When Ca2Bi2S7 [Imma] (on the lattice of Sr2Bi2S7) is calculated with DFT (PBEsol), the calculated band gap is 0.00 eV.
When TiPd2 [I4/mmm, no. 139] (-1.5% [100] uniaxial strain) is calculated with r2SCAN meta-GGA, the calculated band gap is 0.00 eV.